Calculated properties

With LAK, we obtain for Sn on the Ge site (Sn_Ge) (site 2 of 2) in trigonal Ge2PbC3 (P3m1) (1 in 8) (remark: doubtful: it includes the strain energy of another functional's geometry) a substitution energy of 0.31 eV.
With DFT-PBE, we obtain for In on the Ga site (In_Ga) in CuAu-ordered Ga2SbAs (1 in 16) a substitution energy of 0.24 eV.
With DFT-PBE, we obtain for Al substituting for Cd in defect chalcopyrite CdGa2Se4 (I-4) (1 in 5) a substitution energy of 0.49 eV.
Calculations on P on the Si site (P_Si) (site 3 of 3) in orthorhombic Si3C (Imm2) (1 in 24) with DFT-PBEsol yield a substitution energy of 0.92 eV.